DFT results

rev-vdW-DF2//r²SCAN+rVV10 predicts that the etch step (*O)SiF3 + HCl(g) → *OH + SiClF3(g) (HCl breaking the last Si-O back bond; once the site has reacted with 2 HF; the site also has a dative bond to *NH2) on amorphous Si2N2O with 1.7 NH2, 3.4 OH and 3.4 NH per nm² (at the Si that starts bonded to F at 1.64, F at 1.64, F at 1.67, N at 1.75 and O at 1.77 Å, whose 1.77 Å bond breaks, 1.18 nm² cell) (remark: r2SCAN+rVV10 missed its lab check on barriers; a higher saddle may lie on the way; a proton is already shared or passed in the adsorbed state; its edge-sharing tetrahedra may be unusually reactive; one patch of a glass that a learned potential made; one site of one small amorphous model; other bonds change too; the reference surface relaxed to a lower form; the surface is metastable, as it has a lower form) has an activation barrier relative to the adsorbed reactants of 2.75 eV.
r²SCAN+rVV10 predicts that the etch step (*Ge)(*GeH)GeI2 + HI(g) → (*Ge)GeI3 + *GeH2 (HI breaking the Ge-Ge chain bond; once the site has reacted with 1 HI) on Ge(110) with a single hydrogen atom chemisorbed on each first-layer germanium atom (computational cell spanning 1.36 nm² in the surface plane) (remark: this method missed its lab check on barriers; a higher saddle may lie on the way; a lower path may exist; other bonds change too; the saddle covers only a later part of the step) has an activation barrier relative to the adsorbed reactants of 0.97 eV, a ΔETS vs. isolated reactants of 0.71 eV and an Ea,overall (largest value of later-state energy minus earlier-state energy) of 0.97 eV.
rev-vdW-DF2//r²SCAN+rVV10 predicts that the reaction O-WF5* + N2H4 → O-WF4(NHNH2)* + HF (co-reactant's ligand exchange; following O-H* + WF6 → O-WF5* + HF; the grafted W is bonded to one O of the surface) on α-cristobalite SiO2(101) surface with a single-silanol density of 4.9 nm⁻² (cell cross-section 1.63 nm² parallel to the surface) (remark: r2SCAN+rVV10 missed its lab check on barriers; a higher saddle may lie on the way; a lower path may exist) has an activation barrier relative to the adsorbed state of 1.35 eV, an energy of the transition state above the separated reactants of 0.42 eV and an Ea,rev (from adsorbed products) of 0.32 eV.
HSE06-D3(BJ)//r²SCAN+rVV10 gives the reaction N-H* + Si(OMe)4 → N-Si(OMe)3* + MeOH (first ligand exchange) on β-Si3N4(0001) terminated with 6.0 NH2 and 6.0 NH groups per nm² (calculated in a cell of 1.50 square nanometers) (remark: r2SCAN+rVV10 missed its lab check on barriers; a higher saddle may lie on the way) an energy barrier relative to the adsorbed reactants of 1.13 eV, a ΔETS (vs. separated reactants) of 0.41 eV, an activation barrier for the reverse reaction, starting from the adsorbed products of 0.78 eV and an overall energy barrier including desorption (largest rise from any state to a subsequent one) of 1.13 eV.
RPBE//r²SCAN+rVV10 gives the reaction H(g) + Cl* → HCl(g) (abstraction by a radical) at a surface Sn atom next to Ge on Cl-terminated Ge(001)-(2×1) (cell cross-section 2.56 nm² parallel to the surface) (remark: r2SCAN+rVV10 missed its lab check on barriers) an activation barrier relative to the adsorbed state of 0.03 eV, an energy of the transition state above the separated reactants of 0.10 eV, a reverse reaction barrier, largest minimum-to-saddle-point rise of 1.53 eV and an overall energy barrier including desorption (largest rise from any state to a later one) of 0.10 eV.
rev-vdW-DF2//r²SCAN+rVV10 predicts that the reaction O-H* + AlH3(NMe3) → O-AlH2(NMe3)* + H2 (first ligand exchange) on hydroxylated α-Al2O3(0001), with 15.3 bridging OH per nm² (1.37 nm² cell) (remark: r2SCAN+rVV10 missed its lab check on barriers; a higher saddle may lie on the way) has an energy barrier relative to the adsorbed reactants of 0.66 eV, a ΔETS (vs. separated reactants) of -0.43 eV and an activation barrier for the reverse reaction, starting from the adsorbed products of 1.17 eV.
r²SCAN+rVV10 predicts that the reaction O2 → O* + O* (dissociative adsorption) on Pt(111) surface, no adsorbates or surface termination groups (cell cross-section 1.07 nm² parallel to the surface) (remark: this method missed its lab check on barriers; its electronic state is in doubt) has an activation barrier relative to the adsorbed state of 0.49 eV, an energy of the transition state above the separated reactants of -0.28 eV and an overall kinetic barrier (largest cumulative energy climb between any state and a later one) of 0.49 eV.
rev-vdW-DF2//r²SCAN+rVV10 predicts that the etch step (*Si)(*SiH)Si(OH)2 + H2O(g) + NH3(g) → (*Si)Si(OH)3 + *SiH2 + NH3(g) (H2O breaking the Si-Si chain bond, with NH3 as the proton's relay; once the site has reacted with 1 H2O) on Si(110) with a single hydrogen atom chemisorbed on each first-layer silicon atom (computational cell spanning 1.25 nm² in the surface plane) (remark: r2SCAN+rVV10 missed its lab check on barriers; a higher saddle may lie on the way; other bonds change too; the saddle covers only a later part of the step) has an Ea from an intermediate of 1.54 eV and a ΔETS vs. isolated reactants of 0.43 eV.
PBE0-D3(BJ) on r²SCAN+rVV10 geometries predicts that the reaction Zn-O + NH3 → Zn-NH2 + H-O of one molecule with one Zn-O bond in amorphous InGaZnO4 (at one 1.97 Å bond picked for a low transition state, with the attacked Zn bonded to 5 O, and the leaving O to 2 Zn, 1 Ga and 1 In at angles of 91°, 104° and 148° to the bond) (remark: barely checked against measurements; a learned potential made the glass; other bonds change too; probably about 0.2 eV too low, to judge by coupled cluster on molecules; the search is unsure in glasses with a metal; includes the molecule's move from another atom, where it may react more easily; the attacked bond doesn't fully break; a higher saddle may lie on the way) has an activation barrier ΔE‡ referenced to the molecule's most stable precursor state at the bond of 0.62 eV.
HSE06-D3(BJ)//r²SCAN+rVV10 gives the reaction AsH2C(CH3)3(g) → AsHC(CH3)3* + H* (dissociative adsorption; AsHC(CH3)3 goes to the In atom and H to the P atom) at two bonded surface atoms (bare In and bare P) on InP (111)A (clean, 2x2 reconstruction) (cell cross-section 1.80 nm² parallel to the surface) (remark: r2SCAN+rVV10 missed its lab check on barriers) an activation barrier relative to the adsorbed state of 0.97 eV, an energy of the transition state above the separated reactants of 0.08 eV and an activation energy for the back reaction of 1.21 eV.
RPBE//r²SCAN+rVV10 predicts that the ligand transfer O* + TaF5 → O-TaF4* + F*, which hands F to a top In atom (originally bonded to 5 O) on clean (111) surface of bixbyite In2O3 (simulation cell with a 1.78 nm² cross-section parallel to the surface) (remark: not checked against measurements; a higher saddle may lie on the way; the barrier may be largely the molecule's release from another site; the ligand ends on another atom) has an activation barrier relative to the adsorbed state of 0.63 eV, a ΔETS (relative to the separated reactants) of -0.51 eV, an energy barrier for the back reaction of -0.16 eV and an overall barrier height, max(Ej − Ei) for state j after state i of 0.78 eV.
RPBE//r²SCAN+rVV10 gives the ligand transfer F* + SiHCl(CH3)2 → H* + SiFCl(CH3)2, which hands H to a top Zr atom (originally bonded to 6 F) on β-ZrF4(100) (1.54 nm² cell) (remark: r2SCAN+rVV10 missed its lab check on barriers; a lower path may exist) an activation barrier relative to the adsorbed state of 0.80 eV, a ΔETS (relative to the separated reactants) of 1.20 eV, a reverse activation barrier relative to the adsorbed products of 0.12 eV and an overall barrier including desorption (largest rise from any state to a later one) of 1.20 eV.
r²SCAN on r²SCAN+rVV10 geometries predicts that the reaction Si-O + H2 → Si-H + H-O of one molecule with one Si-O bond in amorphous Hf2Si2O5N2 (at the bond with the lowest transition state found) (remark: barely checked against measurements; a learned potential made the glass; probably about 0.2 eV too low, to judge by coupled cluster on molecules; the search is unsure in glasses with a metal; the attacked bond doesn't fully break; a higher saddle may lie on the way; includes the molecule's move from another atom, where it may react more easily) has an activation barrier ΔE‡ referenced to the molecule's most stable precursor state at the bond of 0.83 eV.
rev-vdW-DF2 on r²SCAN+rVV10 geometries predicts that the reaction Si-O + HCl → Si-Cl + H-O of one molecule with one Si-O bond in HfSiO4 with an amorphous structure (one bond chosen as representative, 1.62 Å long, coordination 4 O at the attacked Si and 2 Si at the leaving O, angle at that O 138°) (remark: barely checked against measurements; a learned potential made the glass; other bonds change too; probably about 0.2 eV too low, to judge by coupled cluster on molecules; the search is unsure in glasses with a metal; includes the molecule's move from another atom, where it may react more easily; the attacked bond doesn't fully break) has an activation barrier ΔE‡ referenced to the molecule's most stable precursor state at the bond of 0.87 eV.
HSE06-D3(BJ)//r²SCAN+rVV10 gives the reaction O-H* + O-Ta(NMe2)4* → (O)2Ta(NMe2)3* + HNMe2 (later ligand exchange; following O-H* + Ta(NMe2)5 → O-Ta(NMe2)4* + HNMe2; the grafted Ta is bonded to two O of the surface) on (001) surface of monoclinic ZrO2, hydroxylated with 7.5 bridging OH per nm² (calculated in a cell of 1.07 square nanometers) (remark: r2SCAN+rVV10 missed its lab check on barriers) an Ea of 0.07 eV and an activation barrier for the reverse reaction, starting from the adsorbed products of 0.52 eV.
RPBE//r²SCAN+rVV10 gives the reaction Mg(C5H5)2(g) → MgC5H5* + C5H5* (dissociative adsorption; MgC5H5 goes to the N atom and C5H5 to the Ga atom) at two top atoms that face each other across a trough (bare Ga and bare N) on bare GaN(10-10) (cell cross-section 1.32 nm² parallel to the surface) (remark: r2SCAN+rVV10 missed its lab check on barriers; a higher saddle may lie on the way; a lower path may exist; crowded by its periodic images; the saddle covers only a later part of the step) a barrier height with respect to the start of the path of 0.42 eV and an energy of the transition state above the separated reactants of -0.38 eV.